PdAgZnIn in F-43m by GAM -> volume 17.8 Å³/atom
CrRu3 in P63/mmc, (0001) surface, 6.3 Å film by MGGAC (remark: doubtful) -> density of states within about 0.2 eV of the Fermi level 0.822 states/eV per atom, spin polarisation near the Fermi level 3.67 %, largest spin moment on one atom 3.075 μB
Y2C3N6 in C2/m by PET-OMat-S (machine-learned potential) -> shear modulus (Hill average) 44.95 GPa, Young's modulus (Hill average) 117.0 GPa, Poisson's ratio (Hill average) 0.301
Pd4Ni2Ge2Si in Amm2, (010) surface, 16.3 Å film by HISS (remark: doubtful: it includes the strain energy of another functional's geometry) -> surface energy 1.75 J/m2
SrMg8Zn4 in I4/mmm, neutral N interstitial defect, cell size N_atoms = 52 by LAK -> density of states within about 0.4 eV of the Fermi level 0.355 states/eV per atom
Ca2Zn4Ga3Al in C222, Ge substitutional on Ga (5-fold site), 1 in every 9 substituted by DFT-HSE06 -> density of states within about 0.4 eV of the Fermi level 0.275 states/eV per atom
Mg3Cd3S4Te2 in P3m1 by PBEsol+D3(BJ) -> computed gap between filled and empty levels 0.023 eV
Ta4W3Mo in Pmmm, Hf substitutional on Ta (next to 4 Mo and 4 W), 1 in every 16 substituted by SevenNet-0 (machine-learned potential) -> substitution energy 0.25 eV
GaB2P3(100) slab in Imm2, 5.1 Å thick by SevenNet-l3i5 (machine-learned potential) -> surface energy 0.95 J/m2
nickel carbide in R-3c, Be substitutional on Ni, 1 in every 24 substituted by DFT-PBEsol -> density of states within about 0.4 eV of the Fermi level 0.581 states/eV per atom
CuSbSnS4 in Imma, Pb substituting for Sn, 1 in 4 by DFT-r2SCAN -> lattice constant a 7.492 Å, lattice constant b 7.708 Å, lattice constant c 10.68 Å, mean distance from the doped site to its 6 nearest neighbours 2.849 Å, change in volume per atom 0.924 %
CdGePAs in C2 by MS-B86bl -> computed widest gap near the Fermi level 0.555 eV, computed gap between filled and empty levels 0.555 eV
MgVPd14 in P4/mmm by MS0 (remark: doubtful: the result may have an error that comes from the set-up or the analysis) -> spin polarisation near the Fermi level -18.32 %
Pt6CuAgZn in Fmm2 by DFT-HSE06 -> density of states within about 0.4 eV of the Fermi level 0.559 states/eV per atom, energy of mixing from Pt6Cu2Zn and Pt6Ag2Zn in the Fmmm structure 12.51 meV/atom
Sr2Ca3LaTe6 in C2/m by SG4 -> density of states within about 0.4 eV of the Fermi level 0.290 states/eV per atom
Ga6AlN7 in Cm, neutral Ga-on-N antisite (site 2 of 7), cell size N_atoms = 28 by DFT-r2SCAN (remark: doubtful: the moment doesn't fit the electron count, so bands are partly filled on this k-mesh) -> net spin moment of the cell 1.5 μB, largest spin moment on one atom 0.247 μB
Nb5Pd4Au(110) slab in P4/mmm, 3.9 Å thick by DFT-HSE06 -> density of states within about 0.2 eV of the Fermi level 0.795 states/eV per atom
Ba4GeP in Fddd, neutral Ge-site vacancy, cell size N_atoms = 24 by DFT-PBEsol -> mean outward shift of the defect site's first shell of neighbours 0.114 Å, largest shift of a host atom 0.124 Å
Sc3NiIn2 in P4/mmm by optB88-vdW (remark: doubtful: a missing or small moment may come from starting with too little spin, or none) -> magnetic moment 0.00 μB/atom
MgCu2SiS2Se2(110) slab in Fmm2, 5.5 Å thick by DFT (LDA) (remark: doubtful: it includes the strain energy of another functional's geometry) -> surface energy 0.81 J/m2
SrInBi2 in P4/mmm, neutral Sr interstitial, cell size N_atoms = 32 by r2SCAN-L -> density of states within about 0.4 eV of the Fermi level 0.442 states/eV per atom
bismuth sulfide in P-1, neutral S-site vacancy (6-fold site), Bi-rich limit, 30-atom supercell by DFT-HSE06 (remark: doubtful: it includes the strain energy of another functional's geometry) -> formation energy 1.47 eV
BaAg, (010)-cut slab, approx. thickness 10 Å, Cu instead of the outermost Ag by optB88-vdW -> work function 1.47 eV
IrIn3(110) slab in Pnma, 13.9 Å thick by vdW-DF3-opt1 (remark: doubtful: it includes the strain energy of another functional's geometry) -> surface energy 0.99 J/m2
Ti4Al3 in Cmmm, neutral Ti vacancy (15-fold site), 28-atom cell, Al-rich by DFT-PBEsol -> formation energy 2.95 eV
RuOsTe2Se2 in C2 by vdW-DF-cx (remark: doubtful: it includes the strain energy of another functional's geometry) -> formation energy -0.07 eV/atom
SrPd2P4 in I4/mmm, (100) surface, 6.9 Å film by PET-OMAD-S (machine-learned potential) -> surface energy 0.67 J/m2
La3CoAl3Sn2 in P-62m, (10-10) surface, 6.4 Å film by HSE12s (remark: doubtful: it includes the strain energy of another functional's geometry) -> surface energy 0.97 J/m2
GeSiC(100) slab in I-4m2, 10.0 Å thick by PET-OMat-S (machine-learned potential) -> surface energy 1.14 J/m2
Nb5Mo5Si6 in P1, neutral N interstitial defect, 32-atom supercell, referenced to the pure elements by DFT-r2SCAN -> formation energy 0.90 eV
TaMo6 in R-3, (11-20) surface, 17.6 Å film by DFT-PBEsol -> surface energy 3.41 J/m2
CrCo5(100) slab in C2/m, 3.7 Å thick by DFT-PBEsol (remark: doubtful) -> surface energy 3.13 J/m2